First-principles data

1. Ta3NbCr8 (P-4m2): r²SCAN lowest zone-centre optic mode frequency (negative when imaginary) 110.8 cm⁻¹
2. Hg3BeSeTe3 (Pmm2): r²SCAN lowest zone-centre optic mode frequency (negative when imaginary) 16.17 cm⁻¹
3. Hf4N2AsTe (P-6m2): GGA-PBEsol lowest zone-centre optic mode frequency (negative when imaginary) 71.35 cm⁻¹, e-ph resistivity at room temperature (I ∥ ab) 34.39 uOhm cm, ρ_c (phonon-limited, 300 K) 24.05 uOhm cm, electron-phonon coupling strength λ 0.447, mean free path of electrons at room temperature 6.071 nm
4. HfRuCoAl (F-43m): HSEsol lowest zone-centre optic mode frequency (negative when imaginary) 211.9 cm⁻¹
5. La2NiZn (Amm2), (001)-plane biaxial strain: +1.5%: HSE06 lowest zone-centre optic mode frequency (negative when imaginary) 33.51 cm⁻¹
6. BaAgBiS3 (P21/m): PET-MAD-S 1.6 (machine-learned potential) lowest zone-centre optic mode frequency (negative when imaginary) 33.50 cm⁻¹, average lattice thermal conductivity at room temperature 0.787 W m-1 K-1, mean κ_lat of the monoisotopic crystal at room temperature 0.788 W m-1 K-1
7. HfPbSe3Te (P3m1), (0001)-plane biaxial strain: +2.4%: rVV10 lowest zone-centre optic mode frequency (negative when imaginary) 16.02 cm⁻¹
8. Zr4InGeN2 (P-6m2): HSE06 lowest zone-centre optic mode frequency (negative when imaginary) 73.20 cm⁻¹